| formula | space group | case | theory | remark | result |
|---|---|---|---|---|---|
| Co$_{2}$GaGe | No. 225 | - | DFT (LDA) | - | density of states within about 0.2 eV of the Fermi energy 0.609 states/eV per atom; Fermi velocity averaged over the Fermi surface 3.243 10⁵ m/s; spin polarization near E$_{F}$ 3.05 %; largest local magnetic moment (spin contribution) 0.512 Bohr magnetons |
| AlB$_{6}$Nb$_{2}$ | No. 191 | in the unit cell of MgNb$_{2}$B$_{6}$ | HSEsol | - | density of states within about 0.2 eV of the Fermi energy 0.210 states/eV per atom |
| Ag$_{4}$AuSn | No. 12 | - | hybrid DFT (HSE06) | - | density of states within about 0.2 eV of the Fermi energy 0.242 states/eV per atom; polycrystalline shear modulus in the Voigt-Reuss-Hill approximation 29.66 GPa; Hill-averaged Young's modulus 80.30 GPa; polycrystalline Poisson's ratio ν (Hill average) 0.354; speed of sound (longitudinal, polycrystalline) 3.426 km s⁻¹; transverse wave speed c$_{T}$ in a polycrystalline solid 1.630 km s⁻¹ |
| Ge$_{2}$LaRhZn | No. 119 | - | rSCAN | - | density of states within about 0.2 eV of the Fermi energy 0.495 states/eV per atom |
| HfV$_{4}$Zr | No. 216 | in the unit cell of ZrV$_{4}$W | hybrid DFT (HSE06) | - | density of states within about 0.2 eV of the Fermi energy 1.330 states/eV per atom |
| GeNbTa | No. 69 | - | DFT (r2SCAN) | - | density of states within about 0.2 eV of the Fermi energy 0.606 states/eV per atom; intraband plasma frequency ω$_{p}$ (isotropic average) 3.459 eV; (ρλ)_avg over directions 15.39 10⁻¹⁶ Ω m² |
| AlCu$_{2}$Mo | No. 123 | - | LAK | - | density of states within about 0.2 eV of the Fermi energy 0.472 states/eV per atom; Fermi velocity averaged over the Fermi surface 3.785 10⁵ m/s |
| Ca$_{3}$SrZn$_{2}$ | No. 123 | - | DFT (r2SCAN) | - | density of states within about 0.2 eV of the Fermi energy 0.786 states/eV per atom; intraband plasma frequency ω$_{p}$ (isotropic average) 4.171 eV; intraband plasma frequency ω$_{p}$ (E ∥ ab) 4.359 eV; (ρλ)_avg over directions 15.77 10⁻¹⁶ Ω m²; basal-plane ρλ 15.20 10⁻¹⁶ Ω m²; ρλ product along [001] 17.05 10⁻¹⁶ Ω m² |
| GaInNAs | Pmn21 | -2% biaxial strain in the (001) plane | optB88-vdW | - | density of states within about 0.2 eV of the Fermi energy 0.036 states/eV per atom; strain-induced change in total energy 5.846 meV/atom; mean in-plane normal stress in the tension-positive convention -2.392 GPa |
| GeSSe | No. 10 | in the unit cell of SiSeS | r²SCAN+D3(BJ) | - | density of states within about 0.2 eV of the Fermi energy 0.091 states/eV per atom |
| BGeTa$_{2}$ | No. 194 | - | DFT (LDA) | - | density of states within about 0.2 eV of the Fermi energy 0.464 states/eV per atom |
| NiSbZr | No. 186 | - | hybrid DFT (HSE06) | - | density of states within about 0.2 eV of the Fermi energy 0.242 states/eV per atom |
| Pt$_{3}$S$_{3}$SeTe$_{2}$ | No. 156 | +1.2% (0001) biaxial strain | DFT (LDA) | - | density of states within about 0.2 eV of the Fermi energy 0.399 states/eV per atom |
| ScZr3O | Pm-3m | - | DFT (LDA) | - | density of states within about 0.2 eV of the Fermi energy 0.949 states/eV per atom |
| Al$_{3}$Cu$_{4}$W | No. 123 | - | optB88-vdW | - | density of states within about 0.2 eV of the Fermi energy 0.299 states/eV per atom |
| GaNi$_{2}$Pd | No. 123 | +1.6% (110) biaxial strain | DFT-PBEsol | - | density of states within about 0.2 eV of the Fermi energy 0.926 states/eV per atom; Fermi velocity averaged over the Fermi surface 2.494 10⁵ m/s; spin polarization near E$_{F}$ -45.26 %; largest local magnetic moment (spin contribution) 0.354 Bohr magnetons; strain-induced change in total energy 6.447 meV/atom; mean in-plane normal stress in the tension-positive convention 5.235 GPa |
| BaGd$_{2}$O$_{3}$ | No. 164 | - | DFT-PBEsol | not the ground state | density of states within about 0.2 eV of the Fermi energy 0.573 states/eV per atom; spin polarization near E$_{F}$ -48.17 %; polycrystalline shear modulus in the Voigt-Reuss-Hill approximation 72.80 GPa; Hill-averaged Young's modulus 180.7 GPa; second-order elastic constant C$_{11}$ 211.3 GPa; second-order elastic constant C$_{12}$ 59.05 GPa |
| HfV$_{5}$ | No. 65 | - | DFT-PBEsol | - | density of states within about 0.2 eV of the Fermi energy 1.683 states/eV per atom; intraband plasma frequency ω$_{p}$ (isotropic average) 5.434 eV; (ρλ)_avg over directions 5.412 10⁻¹⁶ Ω m² |
| Au$_{3}$Pt$_{2}$ | No. 166 | - | DFT (LDA) | - | density of states within about 0.2 eV of the Fermi energy 0.467 states/eV per atom |
| CaPtRuSi$_{2}$ | No. 119 | - | DFT (r2SCAN) | - | density of states within about 0.2 eV of the Fermi energy 0.286 states/eV per atom; intraband plasma frequency ω$_{p}$ (isotropic average) 4.400 eV; intraband plasma frequency ω$_{p}$ (E ∥ ab) 4.114 eV; unscreened plasma frequency along c 4.923 eV; (ρλ)_avg over directions 17.05 10⁻¹⁶ Ω m²; basal-plane ρλ 19.06 10⁻¹⁶ Ω m² |
| CaCu$_{2}$Sn$_{2}$ | No. 12 | in the unit cell of SrCu$_{2}$Sn$_{2}$ | DFT (r2SCAN) | - | density of states within about 0.2 eV of the Fermi energy 0.375 states/eV per atom |
| NTiZr$_{2}$ | No. 71 | - | LDA (VWN) | - | density of states within about 0.2 eV of the Fermi energy 0.817 states/eV per atom; Fermi velocity averaged over the Fermi surface 2.807 10⁵ m/s |
| AsSZn | No. 31 | - | hybrid DFT (HSE06) | - | density of states within about 0.2 eV of the Fermi energy 0.266 states/eV per atom |
| In$_{5}$N$_{3}$Sb$_{2}$ | No. 166 | in the unit cell of In$_{5}$N$_{3}$As$_{2}$ | HISS | - | density of states within about 0.2 eV of the Fermi energy 0.194 states/eV per atom |